Calculated properties

Crystal; Case; Theory; Remark; Result
O vacancy in the vicinity of the a-InGaZn4O7/a-HfO2 interface; 5.5 Å into the amorphous HfO2 from interface 2, total charge +2, reaction: H in the O vacancy + H on a nearby anion → the vacancy + H2; HISS; "one path at one site in one model; the H2 is bound to the site; more than one step, with one saddle converged; not checked against measurements"; reverse reaction barrier 0.43 eV
Ge dangling bond backed by two Si and one Ge near the interface of SiO2 on relaxed Si0.75Ge0.25(001); 1.4 Å into the Si0.75Ge0.25 from interface 1, total charge 0, reaction: Ge• + H2 → Ge-H + H; r2SCAN+rVV10; "one path at one site in one model; the released atom ends up bonded, not free; the same calculation in HSE06 missed its lab check"; reverse reaction barrier 0.87 eV
O vacancy in the vicinity of the a-InGa3Zn2O8/a-HfO2 interface; 6.3 Å into the amorphous InGa3Zn2O8 from interface 1, total charge +1, reaction: H in the O vacancy → the vacancy + H on a nearby anion; HSE06; "one path at one site in one model; the products have a lower arrangement; not checked against measurements"; "reverse reaction barrier 1.11 eV; EFS − EIS 0.02 eV"
AlN(0001) face with θ_NH2 = 3/4 and θ_NH3 = 1/4 on the topmost Al sites; etch step *Al + *NH2 + HF(g) → *Al-F + NH3(g) (HF turning NH2 into NH3), 1.00 nm² surface cell; RPBE//r2SCAN+rVV10; "not checked against measurements; a higher saddle may lie on the way; the polar slab has an unscreened field; the saddle covers only a later part of the step; the saddle covers only part of the step"; reverse activation energy relative to the adsorbed products 1.11 eV
(101) surface of α-cristobalite SiO2 with a single-silanol density of 4.9 nm⁻²; "etch step (*O)SiF3 + CH3F(g) → *OCH3 + SiF4(g) (CH3F breaking the last Si-O back bond; once the site has reacted with 2 HF), 1.63 nm² surface cell"; rev-vdW-DF2//r2SCAN+rVV10; "r2SCAN+rVV10 missed its lab check on barriers; a higher saddle may lie on the way; the saddle covers only a later part of the step; the saddle covers only part of the step"; reverse activation energy relative to the adsorbed products 2.41 eV
near-interface N dangling bond back-bonded to two Si and one Ga for Si3N4 on polar Al0.25Ga0.75N faces; 1.1 Å into the amorphous Si3N4 from interface 1, the metal face, (0001), of Al0.25Ga0.75N against Si3N4, total charge 0, reaction: N-H + H′2 → N-H′ + HH′; HSE06; "one path at one site in one model; an end point may not be fully relaxed; more than one step, with one saddle converged; not checked against measurements"; reverse reaction barrier 1.87 eV
Ga DB (As_2O back-bonded) near Al2O3/GaAs(001) with Ga termination; 0.8 Å into the GaAs from interface 1, the upper cation-terminated (001) face of GaAs against Al2O3, total charge 0, reaction: Ga-H + HF → Ga-F + H2; HISS; "one path at one site in one model; a doubtful saddle; no saddle lies above both ends; the products have a lower arrangement; not checked against measurements"; reverse reaction barrier 1.19 eV
dimer-reconstructed Si(100)-(2×1) surface with each dimer atom capped by one H; etch step (*Si)2(*SiH)SiF + HF(g) + H2O(g) → (*Si)(*SiH)SiF2 + *SiH + H2O(g) (HF breaking the Si-Si back bond, with H2O as the proton's relay), 1.18 nm² surface cell; HSE06-D3(BJ)//r2SCAN+rVV10; "r2SCAN+rVV10 missed its lab check on barriers; a higher saddle may lie on the way; the saddle covers only a later part of the step; the saddle covers only part of the step"; reverse activation energy from the adsorbed products 1.48 eV
Re(0001) with a terrace F coverage of 3.8 nm⁻²; etch step *ReF5 + *F → ReF6(g) (the Re is an adatom, and takes F from the terrace), 1.05 nm² surface cell; rev-vdW-DF2//r2SCAN+rVV10; "not checked against measurements; a higher saddle may lie on the way; the product is barely a minimum"; reverse activation energy from the adsorbed products 0.02 eV
a Si dangling bond (backed by two Ge and one O) near the interface of HfO2/SiO2 on Si0.75Ge0.25(001) strained to Si; 0.4 Å into the Si0.75Ge0.25 from interface 4, the lower (001) face of Si0.75Ge0.25 against SiO2, total charge 0, reaction: Si-H → bare Si + H on a nearby anion; HSE06; "one path at one site in one model; the products have a lower arrangement; this method missed its lab check"; "reverse reaction barrier 0.05 eV; EFS − EIS 2.55 eV"
O vacancy in the vicinity of the a-In3GaZn2O8/a-HfO2 interface; 0.5 Å into the amorphous In3GaZn2O8 from interface 2, total charge +1, reaction: H in the O vacancy → the vacancy + H on a nearby anion; HSE06; "one path at one site in one model; the products have a lower arrangement; not checked against measurements"; "reverse reaction barrier 0.47 eV; EFS − EIS 0.94 eV"
host-network oxygen near the interface of a-InGaZnO4 covered by a-SiO2; 3.3 Å into the amorphous InGaZnO4 from interface 1, total charge +1, reaction: O-H → H on another O, sought towards the channel's middle; r2SCAN; "one path at one site in one model; the products have a lower arrangement; not checked against measurements"; "reverse reaction barrier 0.40 eV; EFS − EIS 0.02 eV"
carbon dangling bond back-bonded to three silicon atoms near the interface of Al2O3 with the (0001) face of 4H-SiC; 1.0 Å into the 4H-SiC from interface 2, the C face, (000-1), of 4H-SiC against Al2O3, total charge +1, reaction: C-H → bare C + H in a nearby bond; HSE06; "one path at one site in one model; the products have a lower arrangement; this method missed its lab check"; "reverse reaction barrier 1.91 eV; EFS − EIS 0.91 eV"
hydroxylated monoclinic HfO2(-111) with 2.3×10¹⁴ terminal and 2.3×10¹⁴ bridging OH/cm²; etch step *Hf + *OH + HCl(g) → *Hf-Cl + H2O(g) (HCl turning OH into H2O), 1.31 nm² surface cell; ωB97M-V//r2SCAN+rVV10; "not checked against measurements; a barrierless path may exist; a lower path may exist; other bonds change too"; reverse activation energy from the adsorbed products 0.98 eV
Mo(110) with a terrace Cl coverage of 3.6 nm⁻²; etch step *MoOCl2 + *Cl → MoOCl3(g) (the Mo is an adatom, and takes Cl from the terrace), 1.12 nm² surface cell; RPBE//r2SCAN+rVV10; "not checked against measurements; a higher saddle may lie on the way; the product is barely a minimum; the saddle may be that of another motion"; reverse activation energy from the adsorbed products -0.03 eV
Ge(111) surface covered with adsorbed fluorine; "reaction H2(g) + F* → H* + HF(g) (exchange with a surface group; the two bonds swap partners) at a surface Ge atom, 1.25 nm² surface cell"; HSE06-D3(BJ)//r2SCAN+rVV10 with a ωB97M-V cluster correction; "not checked against measurements; a state may be no true minimum"; reverse activation energy from the adsorbed products 1.92 eV
OH/NH-terminated β-Si3N4(0001) (6.0 OH/nm², 6.0 NH/nm²); etch step (*N)2(*NH)SiF + H2O(g) → (*N)(*NH)SiF(OH) + *NH (H2O breaking the Si-N back bond (to *N)), 1.50 nm² surface cell; HSE06-D3(BJ)//r2SCAN+rVV10 with a CCSD(T) cluster correction; "r2SCAN+rVV10 missed its lab check on barriers; a higher saddle may lie on the way; the saddle covers only a later part of the step; the saddle covers only part of the step; the saddle may be that of another motion; the surface is metastable, as it has a lower form"; reverse barrier height 0.90 eV
a Si dangling bond (backed by two Si and one O) near the interface of HfO2/SiO2 on Si(001); 0.5 Å into the Si from interface 4, the lower (001) face of Si against SiO2, total charge 0, reaction: Si-H → bare Si + H on a nearby anion; r2SCAN; "one path at one site in one model; the end is hardly a minimum; the products have a lower arrangement; the same calculation in HSE06 missed its lab check"; "reverse reaction barrier 0.01 eV; EFS − EIS 2.63 eV"
a regular Si-Si bond near the interface of Si4O5N2 on Si(001); 0.1 Å into the amorphous Si4O5N2 from interface 2, total charge 0, reaction: Si-Si + HF → Si-F + H-Si; r2SCAN+rVV10; "one path at one site in one model; not checked against measurements"; reverse reaction barrier 1.03 eV
non-defect Zr-O bond near the interface of a-SiO2 covered by a-ZrO2; 2.1 Å into the amorphous ZrO2 from interface 1, total charge 0, reaction: Zr-O + H2O → Zr-OH + H-O; r2SCAN+rVV10; "one path at one site in one model; the bonds that change differ from those named; an end point may not be fully relaxed; may include a change elsewhere in the stack; more than one step, with one saddle converged; the path dips below its end; not checked against measurements"; reverse reaction barrier 0.50 eV
otherwise clean Si(001)-2×1, with one P atom in the nearest like top site that isn't bonded to the site; "reaction SiH2Cl* → SiH2* + Cl* (decomposition of an adsorbed fragment; the group's Cl moves to a surface Si atom that is three or more bonds from its site, and its Si atom bonds to a surface Si atom that is two bonds from its site) at the two atoms of one dimer (Si-SiH2Cl and Si-Cl), 2.36 nm² cell"; HSE06-D3(BJ)//r2SCAN+rVV10; "r2SCAN+rVV10 missed its lab check on barriers; a state with two lone dangling bonds may have a lower, spin-polarized form; its electronic state is in doubt"; activation energy of the reverse reaction 1.16 eV
normal As–As bond in the vicinity of the In0.5Ga0.5As(001)/Al2O3 interface (In0.5Ga0.5As with As termination); 1.2 Å into the In0.5Ga0.5As from interface 1, the upper As-terminated (001) face of In0.5Ga0.5As against Al2O3, total charge 0, reaction: among the atoms of As-As + HF, a step that breaks As-As, Al-O and F-H and forms As-As, As-H, Al-F and Al-F; r2SCAN; "one path at one site in one model; a more direct path may be much lower; an end point may not be fully relaxed; not checked against measurements"; reverse reaction barrier 1.83 eV
N3≡Ga• dangling bond near the Al2O3/Al0.25Ga0.75N(0001) interface; 0.9 Å into the Al0.25Ga0.75N from interface 1, the Ga face, (0001), of Al0.25Ga0.75N against Al2O3, total charge 0, reaction: Ga• + H2O → Ga-OH + H; HSE06; "one path at one site in one model; the released atom ends up bonded, not free; not checked against measurements"; reverse reaction barrier 0.42 eV
otherwise H-covered Si(001)-2×1; "reaction SnH3* + H* → SnH2* + H2(g) (elimination from an adsorbed fragment; the group's H leaves with the other site's H) at neighbouring atoms of two dimers in one row (Ge-SnH3 and Ge-H), 2.36 nm² cell"; r2SCAN+rVV10; "not checked against measurements; a spin crossing wasn't calculated; its electronic state is in doubt; the path's product lies well above the lowest"; reverse activation energy from the adsorbed products 0.07 eV
O vacancy in the vicinity of the a-InGaZnO4/a-Al2O3 interface; 6.4 Å into the amorphous InGaZnO4 from interface 1, total charge 0, reaction: the O vacancy + H2 → 2 H on its cations; RPBE; "one path at one site in one model; an end point may not be fully relaxed; more than one step, with one saddle converged; the path dips below its end; not checked against measurements"; reverse reaction barrier 0.55 eV
fluorinated α-Al2O3(0001), with 15.3 bridging F per nm²; etch step *AlF3 + HF(g) → *AlF3-F + H (on 1 O) (HF splitting its H-F bond), 1.37 nm² cell; RPBE//r2SCAN+rVV10; "not checked against measurements; a lower path may exist; a surface atom is also pulled from its site; the reacting atom has left the lattice"; reverse barrier height 4.09 eV
GaN(0001), with three Cl for every four top Ga atoms; etch step *GaCl + HCl(g) → *GaCl-Cl + H (on 1 N) (HCl splitting its H-Cl bond), initial N site coordination: 4 Ga at 1.93/1.94/1.95/1.98 Å, A_cell = 1.05 nm²; HSE06-D3(BJ)//r2SCAN+rVV10; "not checked against measurements; a higher saddle may lie on the way; a lower path may exist; the polar slab has an unscreened field; the saddle covers only a later part of the step; the saddle covers only part of the step"; activation energy of the reverse reaction 1.06 eV